First-principles data

With optB86b-vdW, we obtain for NiPt5Cu4Ga2 (space group C2/m, no. 12) (at p = 8 GPa) a theoretical energy band gap of 0.00 eV. With r2SCAN+rVV10, we obtain for C11b Ti2Pd (biaxially strained by -1.5% in the (110) plane) a density of states N(E) averaged over approximately E_F ± 0.2 eV of 0.558 states/eV per atom and a mean magnitude of the group velocity on the Fermi surface of 4.616 10⁵ m/s. With r2SCAN meta-GGA, we obtain for Sr2HfTe4 (space group Pbam, no. 55) a heat of formation of -1.51 eV atom⁻¹. Calculations on ordered In0.8Al0.2P (space group R3m, no. 160) with PET-OMAD-S (machine-learned potential) yield a mean atomic volume of 24.4 Å3/atom. Calculations on Mn2NiPt9 (space group P-3m1, no. 164) with PET-OMat-S (machine-learned potential) yield a heat of formation of -0.26 eV atom⁻¹. Calculations on ZrTa2C (space group Cmmm, no. 65) (biaxially strained by +1% in the (001) plane) with PET-OMat-S (machine-learned potential) (remark: without LO-TO splitting) yield a highest optical phonon frequency at Γ of 688 cm⁻¹. With r2SCAN-L, we obtain for YPtGe3 (space group I4mm) a density of states N(E) averaged over approximately E_F ± 0.2 eV of 0.282 states/eV per atom. Calculations on Hf2CoCu (space group Fm-3m) with DFT (PBEsol) yield a frequency of the lowest Γ-point optical mode (negative values denote imaginary frequencies) of 80.03 cm⁻¹. Calculations on ordered W0.5Mo0.5Ru (space group I4/mmm, no. 139) with PET-OMAD-S (machine-learned potential) yield a bulk modulus B of 302 GPa. With AM05, we obtain for W2MoSiC4 (space group P3m1, no. 156) a heat of formation of 0.43 eV atom⁻¹. With r2SCAN meta-GGA, we obtain for Mn6InGaC2 (space group Fm-3m) a heat of formation of -0.16 eV atom⁻¹. With MS-PBEl, we obtain for MnMo4 (space group R-3m) (remark: not the ground state) a net magnetization of 0.55 μ_B/atom.